Computed values

## orthorhombic NbPd2 (space group Immm), single-crystalline, (001) top surface, in-plane current with I ⟂ [100], specularity parameter p = 0 at all surfaces
r²SCAN + a Boltzmann size-effect model results
remark: not checked against measurements; its bulk resistivity comes from a calculation that missed its lab check
electrical resistivity as a 5 nm thin film at 295 K: 18.3 micro-ohm cm
electrical resistivity as a 10 nm thin film at 295 K: 14.7 micro-ohm cm
electrical resistivity as a 20 nm thin film at 295 K: 12.7 micro-ohm cm

## Sn-doped t-Hf0.5Zr0.5O2 (P42/nmc, 6.25% Sn on cation sites), coherent with the (111) plane of the polar phase at 0% biaxial strain, in its own most stable orientation, one SQS supercell (Hf15Zr15Sn2O64)
DFT-PBEsol results
remark: not checked against measurements
average ion-clamped dielectric constant ε_∞: 5.35

## amorphous In-Zn oxide (In:Zn = 5:1), O atom (bonded to 3 In and 1 Zn; 3.51 Å from the defect) at interstitial H (charge +1; as a hydroxyl; nearest metals Zn at 2.6 Å, In at 2.7 Å, Zn at 2.8 Å, In at 2.9 Å and In at 3.2 Å)
HSE06 on r²SCAN geometries results
remark: such values missed their lab check; a learned potential made the glass
NQCC C_Q for ¹⁷O: -2.10 MHz

## gas-phase reaction ZrHCl3 → ZrCl3 + H
r²SCAN-D4//PBE0-D3(BJ) results
remark: not checked against measurements
DH_298 (bond dissociation enthalpy): 282.4 kJ/mol

## aqueous Si(OSiH3)2F-OSiH3 + HF2⁻ reaction (Si–O cleavage, SiO2 cluster model), plus 3 explicit H2O, etchant conc. 1 M, proceeding associatively
r²SCAN-D4/SMD//B3LYP-D4 results
remark: this method missed its lab check; B3LYP-D4 and ωB97M-V disagree, so the saddle may be misplaced
ΔG‡ at 25 °C (maximum rise in G from the reactants or any prior minimum): 38.7 kJ/mol
log10 k (Eyring, per bond, k in s⁻¹, 25 °C, 1 M etchant): 6.0

## antipolar orthorhombic (Pbca) Hf0.5Zr0.5O2 with Ga on 18.8% of the cation sites and compensating vacancies on 4.69% of the O sites, stress-free, one quasi-random Hf13Zr13Ga6O61 cell
DFT-PBEsol results
remark: not checked against measurements
pseudocubic short-axis length: 4.997 Å
middle pseudocubic lattice parameter: 5.039 Å
longest pseudocubic lattice parameter: 5.175 Å

## gaseous bis(cyclopentadienyl)dimethylhafnium (HfCp2Me2), C atom (bonded to 3 H and Hf; one of 2 alike), isolated molecule
PBEsol ΔSCF on r²SCAN+rVV10 geometries results
remark: its lab check passed, but lacked some of these elements
C 1s ionization potential (IP, relative to vacuum, aligned to one experimental line): 288.56 eV
XPS chemical shift of C 1s vs. C bonded to 4 H in CH4(g): -2.28 eV

## amorphous CaSi (a-CaSi), liquid-quenched, without atomic vibrations
LDA + Kubo-Greenwood on PBEsol geometries results
remark: the same calculation in r2SCAN missed its lab check on glasses; the true value may be far higher, owing to localization; it may even be an insulator; a learned potential made the glass
residual resistivity: 903 micro-ohm cm

## amorphous indium gallium zinc oxide with an atomic ratio of In:Ga:Zn = 5:1:3, Zn atom (bonded to 5 O; 2.58 Å from the defect) at interstitial H (charge -1; as H on metal; nearest metals Zn at 1.7 Å, In at 1.8 Å, Zn at 2.6 Å, Zn at 3.1 Å and Ga at 3.2 Å)
DFT-r2SCAN results
remark: not checked against measurements; a learned potential made the glass; usually not the lowest form at this charge; without the cell's charged background, about 0.2 eV higher per unit of positive charge; with the core hole its sign may differ
Zn 1s binding energy shift in the initial-state approximation, relative to the Zn mean in the pristine film: -0.53 eV
Zn 1s binding energy shift in the initial-state approximation, relative to the same atom without the defect: 0.03 eV

## SiBr2CH3* → SiBrCH3* + Br* on the Si-terminated TaSi2(10-12) surface
optB88-vdW//rev-vdW-DF2 results
remark: not checked against measurements
surface reaction energy ΔE, each adsorbate in its own cell: -0.34 eV

## Mg at the Σ17 (410)[001] symmetric tilt grain boundary in fcc Cu, substituting on the most compressed Cu site, one solute atom per 0.79 nm²
DFT-r2SCAN results
remark: this method missed its lab check
segregation energy relative to a substitutional site in bulk Cu (negative = favorable segregation): 0.45 eV

## zinc oxide (ZnO), point defect N_i, charge +1, spin 1, about Cs symmetry, nucleus: Zn with 4 O at 1.92 to 2.13 Å, 2.85 Å from the atom with the most spin
PBEsol on HSE06 geometries results
quadrupole coupling constant of ⁶⁷Zn: 41.7 MHz
Voronoi atomic spin population ρ: 0.022 electrons